DFT results

ωB97X-D3(BJ) gives gaseous W(CH3S)Br4 a dipole moment μ of 2.55 D.
ωB97X-D3(BJ) predicts that gaseous Y(CH3O)Cp2 has a dipole moment μ of 0.24 D.